An F atom (bonded to C; F-C 1.30 Å; one of 2 alike) of intact adsorbed hexafluorobutadiene on clean monoclinic HfO2(001) surface (coverage 0.95 × 10¹⁴ cm⁻²) was studied in PBEsol ΔSCF on r2SCAN+rVV10 geometries (remark: its lab check passed, but had no case like this; the surface is metastable, as it has a lower form; at best metastable, as a reacted form is lower; a bond of the surface opens), where its F 1s core ionization energy (relative to the vacuum level of the surface with no adsorbate, calibrated using one experimental peak) equals 693.99 eV.